Calculated properties

Compound	Symmetry	Case	Method	Elastic modulus E in the small-strain limit [GPa]
cubic AsGa	F$\bar{4}$3m, no. 216	stretched along [100], otherwise unconstrained	r2SCAN meta-GGA	86